First-principles data

Crystal	Symmetry	System	Theory	Remark	Surface energy per unit area [J m⁻²]
(111) Ti6In2O surface	Fm-3m, no. 225	9.5 Å film	GGA-PBEsol	-	2.1
(100) BiSO surface	I4/mmm, no. 139	3.9 Å film	LDA	doubtful: it includes the strain energy of another functional's geometry	0.5
(001) ScPtIn2 surface	Cmcm, no. 63	7.6 Å film	GGA-PBEsol	-	1.3
(100) LaRhNiP2 surface	P4/nmm, no. 129	12.2 Å film	GGA-PBEsol	-	1.3
(001) TiBi4 surface	C2/c, no. 15	6.8 Å film	r2SCAN+SOC	doubtful: it includes the strain energy of another functional's geometry	0.2
(001) Ti2RhS4 surface	C2/m, no. 12	10.4 Å film	GGA-PBEsol	-	1.7
BaCuBiTe3	P21/m	(010) surface, 13.2 Å film	r²SCAN	-	0.4
Mg4Zn3	P63/m	(0001) surface, 11.5 Å film	MACE-MPA-0 (machine-learned potential)	-	0.6
(11-20) TaSnSe2 surface	P-6m2, no. 187	5.1 Å film	HSE	doubtful: it includes the strain energy of another functional's geometry	0.9
(001) CrB-type NiB surface	-	5.9 Å film	SevenNet-l3i5 (machine-learned potential)	-	2.2
(10-10) hexagonal Laves phase LuRe2 surface	-	13.8 Å film	PET-OMat-S (machine-learned potential)	-	2.2
(100) AgIn surface	P21/m, no. 11	13.0 Å film	MS-PBEl	doubtful: it includes the strain energy of another functional's geometry	0.5
(110) CrIr5 surface	P4/mmm, no. 123	7.6 Å film	r²SCAN	-	3.0
(11-20) ordered Hg0.2Zn0.8S0.6Te0.4 surface	R3m, no. 160	8.1 Å film	r²SCAN	-	0.2
(100) ThCr2Si2-type HoFe2Si2 surface	-	3.9 Å film	MACE-MPA-0 (machine-learned potential)	-	2.0
(100) LaIrRhSnP surface	P4/nmm, no. 129	4.1 Å film	r2SCAN+SOC	-	1.1
(001) Sr2Au surface	Pnnm, no. 58	9.0 Å film	SevenNet-l3i5 (machine-learned potential)	-	0.3
Y4ZnAl3	P4/mmm	(110) surface, 7.5 Å film	PET-OMAD-S (machine-learned potential)	-	1.1
(111) Rb2PdI6 surface	Fm-3m, no. 225	19.1 Å film	r²SCAN	-	0.1
Ti2MnIn	P4/mmm	(110) surface, 4.3 Å film	HSE	doubtful: it includes the strain energy of another functional's geometry	1.9
(11-20) V2RhC surface	P63/mmc, no. 194	5.7 Å film	r²SCAN	-	3.0
(110) La2AgCu surface	Pmc21, no. 26	7.3 Å film	MACE-MPA-0 (machine-learned potential)	-	0.8
(010) Cu2GeSe2Te surface	Imm2, no. 44	11.9 Å film	GGA-PBEsol	-	0.4
(0001) Rh3Al4 surface	R-3m, no. 166	20.2 Å film	HSE12+SOC	doubtful: it includes the strain energy of another functional's geometry	1.6